Simulation summary

compound & symmetry & system & method & mean nearest-neighbour distance [Å] & separation of the film's two opposite outermost atomic planes [Å] & minimum nearest-neighbour distance [Å] \\
\hline
Ga5PAs3Sb & R3m & (11-20) surface, 4.0 Å film & DFT (r2SCAN) & 2.386 & 3.006 & 2.286 \\